InSc2GaO6 (space group R3) / MACE-MPA-0 (machine-learned potential) / K<sub>0</sub> 166 GPa
GaB<sub>3</sub>As<sub>4</sub> (space group P-43m, cubic) / MACE-MPA-0 (machine-learned potential) / atomic volume 16.0 Å³ per atom